Task: estimate the PBEsol ΔSCF on r2SCAN+rVV10 geometries result for a surface Si atom (bonded to 3 Si, and to C of the adsorbate; 0.3 Å below the adsorbate-free surface's top heavy atom) beside intact adsorbed CoCp(CO)2 on bare Si(100) in the p(2×2) buckled-dimer reconstruction (coverage = 0.85/nm2) (remark: its lab check passed, but had no case like this; partly dissociated, with a bond stretched by over 18%).
Answer: Si 2p3/2 XPS binding energy referred to the vacuum level of the surface before adsorption and calibrated to a single measured peak 104.50 eV and ΔBE(Si 2p3/2) vs. the substrate peak 0.16 eV